DFT results

Y3Si2 (P4/mbm), (211) surface
functional: r2SCAN
E_surf: 1.2 J/m2

AgBO4Zn2 (Pmn21), (0 1 0) slab
functional: r2SCAN
E_surf: 0.6 J/m2

Heusler GaNi2Ti (Fm-3m), (1 1 1) slab, without spin polarization
functional: PBEsol
E_surf: 2.3 J/m2

Ge2InPr2 (P4/mbm), (3 1 0) slab
functional: r2SCAN
E_surf: 0.9 J/m2

KPb3Te4 (Cmmm), (2 2 1) slab
functional: r²SCAN+rVV10
E_surf: 0.2 J/m2

PaZr2 (Cmcm), (1 0 0) slab
functional: r²SCAN+rVV10
E_surf: 2.1 J/m2

Hf2Mn3Ni (R-3m), (12-32) slab
functional: r2SCAN
E_surf: 2.2 J/m2

Sc3Zr2Si3 (P63/mcm), (10-12) surface
functional: r2SCAN
E_surf: 1.5 J/m2

Hf2MgN3 (Pnma), (2 0 3) slab
functional: r2SCAN
E_surf: 1.5 J/m2

B2NiO6Sn (R-3), (10-14) slab
functional: r2SCAN
E_surf: 1.0 J/m2

NScZr4 (C2/c), (2 0 -1) slab
functional: r2SCAN
E_surf: 1.9 J/m2

As3Ge2Mg2P (C2), (2 1 0) slab
functional: r²SCAN+rVV10
E_surf: 0.8 J/m2

HfOZr (P3m1), (01-13) slab
functional: r2SCAN
E_surf: 1.7 J/m2

Fe2CoPt4Cu (P4mm), (104) surface
functional: r2SCAN
E_surf: 1.8 J/m2

BaSrTi2O6 (I4mm), (001) surface
functional: r2SCAN
E_surf: 1.1 J/m2

LaNi4Pt (Cmmm), (2 2 1) slab
functional: r2SCAN
E_surf: 1.8 J/m2

YSc2Mg2 (Cmcm), (010) surface
functional: PBEsol
E_surf: 1.0 J/m2

Pt5Se8 (F-43m), (3 1 1) slab
functional: r2SCAN
E_surf: 0.6 J/m2

tin ditelluride (SnTe2) (P-3m1), (01-12) slab
functional: r²SCAN+rVV10
E_surf: 0.2 J/m2

ScAl3N4 (Amm2), (124) surface
functional: r2SCAN
E_surf: 1.9 J/m2

Ge2HfZr2 (P4/mbm), (2 0 1) slab
functional: r²SCAN+rVV10
E_surf: 2.1 J/m2

ThFe5Al7 (Imm2), (010) surface
functional: r2SCAN
E_surf: 1.8 J/m2

Li2PtSb (F-43m), (2 2 1) slab
functional: r²SCAN+rVV10
E_surf: 0.9 J/m2

Be8Cd8P31SbSn16 (P1), (1 -1 0) slab
functional: r2SCAN
E_surf: 0.8 J/m2